DFT results

| formula | space group | case | theory | remark | result |
|---|---|---|---|---|---|
| hydroxylated (-111) surface of monoclinic HfO2, bearing 2.3 terminal and 2.3 bridging OH groups per square nanometre | - | reaction O-H* + SiMe3(OEt) → O-SiMe3* + EtOH (first ligand exchange), 1.31 nm² cell | RPBE//r2SCAN+rVV10 | not checked against measurements; other bonds change too | E_rxn (separated products vs. separated reactants) 0.39 eV; reaction energy to the adsorbed product state, referenced to the separated reactants, before desorption 0.77 eV; E_des (product) -0.38 eV |
| MeOH adsorbed on bare β-Mo2N(001) | - | coverage 0.69 per nm², intact | r2SCAN+rVV10 | the surface is metastable, as it has a lower form | total Bader charge summed over the adsorbate atoms, net of nuclear charge 0.00 e; adsorption-induced work function change -0.49 eV |
| rutile TiO2 with 2 Al for Ti and 1 O vacancy in 8 formula units | - | lowest arrangement found, (110) film at -1% biaxial strain, space group Cm, the ideal rutile cell's axes a ≤ b | r2SCAN+rVV10 | this method missed its lab check; r2SCAN+rVV10 missed a lab check of how strain shifts anatase's soft mode; undoped rutile TiO2 comes out much too soft | soft phonon frequency for polarization along a 278 1/cm; soft-mode frequency (E ∥ b) 278 1/cm; ω_soft (E ∥ c) 181 1/cm; ratio of the soft-mode dielectric strength to the ionic permittivity along a 0.14; relative weight of the soft mode in the phonon part of the permittivity (E ∥ b) 0.14; soft-mode share of the c-axis lattice permittivity 0.35 |
| K_i in amorphous MgAl2O4 | - | charge +1, mean over cells | DD-PBE0 on r2SCAN geometries | not checked against measurements; a learned potential made the glass; a lower path may be missing | E_m for migration 10 Å away from the lowest-energy site 3.56 eV |
| CH3NCH(ads) on TiN(100) with N/Ti termination | - | - | r2SCAN+rVV10//rev-vdW-DF2 | the same calculation in rev-vdW-DF2 missed its lab check | formation energy referenced to gas-phase CH4, NH3 and H2 2.72 eV |
| YPt2In | P63/mmc | r2SCAN structure | LAK + Boltzmann transport with a constant mean free path | not checked against measurements | relative resistivity change in a transverse magnetic field (orbital effect, averaged over three axes, B times mean free path of 100 T nm) 1.2 %; relative resistivity change in a transverse magnetic field (orbital effect, averaged over three axes, B times mean free path of 1000 T nm) 35 %; orbital Δρ_∥/ρ_0 averaged over three axes at Bℓ = 100 T·nm 0.61 %; orbital Δρ_∥/ρ_0 averaged over three axes at Bℓ = 1000 T·nm 15 % |
| disordered RuO2 layer on Ru(0001), with 3.8 OH per nm² (a model of ruthenium's native oxide) | - | bis(dimethylamino)dimethylsilane adsorbed, 1.57 nm² cell, gas at 10 Pa | transition-state theory on r2SCAN+rVV10 | not checked against measurements; includes a change of the surface's moments; includes a rearrangement of the surface; one patch of a glass that a learned potential made | log10(θ) at adsorption-desorption equilibrium for the intact molecule, 250 °C, reactions ignored -1.6 |
| gaseous Ir(C2H5)F5 | - | - | ωB97M-V//ωB97X-D3(BJ) | - | ground-state spin multiplicity 4 |
| hydroxylated monoclinic ZrO2(-111) with 4.5 bridging OH nm⁻² | - | reaction O-[C3H9Si]* + Hf(NMe2)4 → O-Hf(NMe2)3* + [C3H9Si]NMe2 (Hf(NMe2)4 = tetrakis(dimethylamido)hafnium) at a full inhibitor layer of (dimethylamino)trimethylsilane (bound by SiMe3(NMe2) + H* → SiC3H9* + C2H7N; 3.0 per nm²), less one molecule per cell,, 1.33 nm² cell | r2SCAN+rVV10 | not checked against measurements; the separated products may be too high | reaction energy including product desorption, relative to the separated reactants -0.53 eV |
| t-ZrO2:Zn (P42/nmc) with 9.38% Zn on the cation sublattice and 4.69% charge-compensating V_O on the O sublattice | - | stress-free, one quasi-random Zr29Zn3O61 cell | DFT (LDA) | the same calculation in r2SCAN+rVV10 missed its lab check; the tetragonal cell is distorted, and is tetragonal only on average | energy relative to the polar o-phase (Pca2_1) -62.3 meV per formula unit |
| NbI5 + AlH3 → NbHI4 + AlH2I (gas-phase ligand exchange) | - | - | ωB97X-D3(BJ) | - | reaction entropy change ΔS at 298 K and a pressure of 1 bar 24.9 J/(mol K); zero-point energy correction to the reaction enthalpy 7.1 kJ/mol |
| interstitial H at the Σ11 (113)[1-10] STGB in CaF2-type CoSi2 | - | one solute atom per 0.94 nm² | DFT-r2SCAN | not checked against measurements; the host has moments that may be an artifact; the fracture surfaces are metastable | Rice-Wang strengthening energy per solute atom (positive = strengthening, negative = embrittling), solute left at its as-cleaved site -0.82 eV; W_sep(segregated) − W_sep(clean), as-cleaved solute position -0.14 J/m²; E_seg^FS of an interstitial solute from bulk CoSi2, solute kept at its as-cleaved position (negative = bound) -1.33 eV |
| amorphous Al2O3 with 7.2 OH per 100 Å² of surface | - | MoF6 adsorbed on a full inhibitor layer of (dimethylamino)trimethylsilane (bound by SiMe3(NMe2) + H* → SiC3H9* + C2H7N; 2.7 per nm²), less one molecule per cell,, 1.11 nm² cell, gas at 10 Pa | transition-state theory on rev-vdW-DF2//r2SCAN+rVV10 | not checked against measurements; one patch of a glass that a learned potential made; the slab has a lower form; with estimated vibrations | log10(θ) at adsorption-desorption equilibrium for the intact molecule, 400 °C, reactions ignored -8.6 |
| amorphous In-Ga-Zn oxide (In:Ga:Zn = 5:1:3) | - | In atom (with a share of the trapped electrons; neighbours O at 2.15, 2.17, 2.19 and 2.36 Å; nearest metal In at 3.11 Å; 3.06 Å from the defect) at interstitial H (charge -1; as a hydroxyl; nearest metals Zn at 2.4 Å, In at 2.6 Å, In at 2.7 Å, In at 2.7 Å and In at 2.8 Å) | DFT-r2SCAN | such values missed their lab check, which had only other elements; a learned potential made the glass; it may ionize in a larger cell; metals trap two of the electrons, and in HSE06 such forms are almost never as stable as charge +1; the sign means little, as η is near 1 | ¹¹⁵In NMR quadrupolar coupling parameter C_Q 145 MHz; EFG asymmetry parameter η 0.92 |
| phosphorus–vanadium neutral-atom pair in isolation | - | lowest electronic state found | scalar-relativistic r2SCAN | - | ΔE from the lowest to the next-lowest electronic configuration found at R = 1.6 Å 0.45 eV; ΔE from the lowest to the next-lowest electronic configuration found at R = 1.8 Å 0.81 eV; ΔE from the lowest to the next-lowest electronic configuration found at R = 2 Å 0.68 eV |
| non-crystalline In–Ga–Zn oxide with [In]:[Ga]:[Zn] = 1:1:2 | - | O atom (bonded to 1 In, 1 Ga and 2 Zn at 1.84 to 2.32 Å), defect-free, quenched sample 6 | DFT-r2SCAN | such values missed their lab check; a learned potential made the glass | nuclear quadrupole coupling constant C_Q of ¹⁷O 1.93 MHz; EFG asymmetry parameter η 0.38 |
| NH3 adlayer/TiSi(210) (Si-terminated, b < c < a) | - | 0.97 nm² cell | optB88-vdW//rev-vdW-DF2 | not checked against measurements | mean adsorption energy (per adsorbate, negative for favorable adsorption) at a surface density of 7.2 nm⁻² -0.63 eV; mean adsorption energy (per adsorbate, negative for favorable adsorption) at a surface density of 8.2 nm⁻² -0.54 eV |
| non-polar Pbcn phase of HfO2 with 6.25% of the cations replaced by Be and 3.12% of the O sites vacant for charge compensation | - | stress-free, one quasi-random Hf30Be2O62 cell | DFT-PBEsol | not checked against measurements | computed VBM–CBM gap (counting any defect levels) 4.2 eV |
| non-crystalline In–Ga–Zn oxide with [In]:[Ga]:[Zn] = 4:1:1 | - | O atom (bonded to 3 In and 1 Ga at 1.92 to 2.44 Å), defect-free, quenched sample 2 | HSE06 on r2SCAN geometries | such values missed their lab check; a learned potential made the glass | nuclear quadrupole coupling constant C_Q of ¹⁷O -2.01 MHz |
| Si0.5Ge0.5(100) surface with OH bound to the Si atom and H to the Ge atom of each dimer, on alternating sides of the row | - | surface Si atom (bonded to O, 2 Si and Ge; 1.6 Å below the surface's top heavy atom) | r2SCAN on r2SCAN+rVV10 geometries | one random arrangement of the alloy | Bader effective charge of silicon in the ground state 0.90 e; net Bader charge of the core-ionized silicon atom, core-hole charge included -0.05 e |
| bare amorphous InGaZnO4 | - | etch step *Zn + *OH + HF(g) → *Zn-F + H2O(g) (HF turning OH into H2O, with its F going to Zn; once the site has reacted with 1 HF), 1.16 nm² cell | r2SCAN+rVV10 | not checked against measurements; a barrierless path may exist; one patch of a glass that a learned potential made; other bonds change too; the saddle may be that of another motion | backward barrier from the adsorbed product state 1.27 eV; highest overall barrier between any state and a later state, with the desorption step counted 1.81 eV |
| transition state of the gas-phase silylation Ni(tmeda)Cl2 + Si2H6 → Ni(tmeda)(SiH3)Cl + SiH3Cl | - | triplet path; tmeda: tetramethylethylenediamine | ωB97X-D3(BJ) | - | r_Ni–Cl (breaking bond) 2.61 angstrom; Ni-Cl Mayer bond order (breaking bond) 0.29; breaking Si–Si bond length 2.56 angstrom; MBO(Si–Si) for the bond being broken 0.55; r_Ni–Si (forming bond) 2.52 angstrom; BO_Mayer(Ni–Si) of the forming bond 0.48 |
| wurtzite Al0.67Sc0.33N carrying Mg on the cation sublattice at 4.17% site occupancy and O on the anion sublattice at 4.17% site occupancy | - | stress-free, one quasi-random Al30Sc16Mg2N46O2 cell | DFT (LDA) | the same calculation in r2SCAN+rVV10 missed its lab check | electromechanical coupling factor kt² 33.1 % |
| atomic N adsorbed on bare C54-TiSi2(001) | - | coverage 0.64 per nm² | RPBE | not checked against measurements; may include a relaxation of the slab itself; the thin slab distorts; the surface is metastable, as it has a lower form | adsorption energy (negative if bound) -6.35 eV; ΔE_ads relative to ½ N2(g) -1.29 eV |
| low-cristobalite SiO2(101) (single-silanol coverage: 4.9 nm⁻²) | - | band of the antisymmetric N-H stretch of NH2 bonded to Mo (one mode per cell) at the reacting site after the step O-MoCl4* + NH3 → O-MoCl3(NH2)* + HCl (earlier: MoCl5 binds at O-H and loses Cl as HCl), 1.6 nm² cell | r2SCAN+rVV10 | not checked against measurements; the product may have lower forms | I_IR per cell (E ⊥ surface) 0.1 km/mol |
| gas-phase reaction Cd(OiPr)2 → Cd(OiPr) + OiPr | - | - | ωB97M(2)//PBE0-D3(BJ) | not checked against measurements | bond dissociation enthalpy at 298 K 295.7 kJ/mol |
| Ru(PF3)* decomposition to Ru* + PF3* on Ru(0001) in the presence of 5.9 preadsorbed P per nm² | - | 1.02 nm² cell | harmonic transition-state theory on rev-vdW-DF2 | this method missed its lab check on clean surfaces' barriers; the surface itself rearranges; the barrier may be too low, as DFT didn't follow the whole path | log10(k_1/s⁻¹), forward step, T = 200 °C -1.2; log10(k_1/s⁻¹), forward step, T = 300 °C 1.4; log10(k_1/s⁻¹), forward step, T = 400 °C 3.3 |
| H interstitial in amorphous In-Zn-O (In:Zn = 1:5) | - | 150-atom sample no. 3, Fermi level at the conduction band minimum, against ½H2 | DD-PBE0 | a learned potential made the glass; not checked against measurements; includes a lasting rearrangement of the glass | defect formation energy at the lowest-energy site (q = -1, OH beside two trapped electrons) -0.50 eV |
| wz-AlN with a cation-site B concentration of 4.17% | - | (0001) film at +2% biaxial strain, one quasi-random Al46B2N48 cell | DFT-PBEsol | the same calculation in r2SCAN+rVV10 missed its lab check | electromechanical coupling factor kt² 12.5 % |
| CH3CHCH3(ads) → CH3CCH3(ads) + H(ads) on Si-terminated tetragonal WSi2(112) | - | - | r2SCAN+rVV10//rev-vdW-DF2 | not checked against measurements | ΔE_rxn (species adsorbed separately) 0.53 eV |
| rutile TiO2 | - | (101) film strained 50% of the way to the lattice of MoO2, space group P1, the ideal rutile cell's axes, single domain at 0 K and fixed strain | r2SCAN+rVV10 with PBEsol's Born charges and ε∞ | this method missed its lab check; its symmetry isn't settled; undoped rutile TiO2 comes out much too soft | smallest principal value of the zero-frequency dielectric tensor 140; middle principal value of the diagonalised static permittivity tensor 197; static dielectric constant κ along the highest-permittivity principal axis 397 |
| solid Ti(C6H7N2)2(NMe2)2 (C6H7N2 has SMILES CN=c1cccc[n-]1) | - | molecular crystal, space group Fdd2, 2 formula units per primitive cell | rev-vdW-DF2 | - | average titanium–nitrogen bond length 2.089 angstrom; shortest C···H contact between neighbouring molecules 2.71 angstrom; intermolecular d_min(H···H) 2.20 angstrom; intermolecular d_min(C···C) 3.58 angstrom |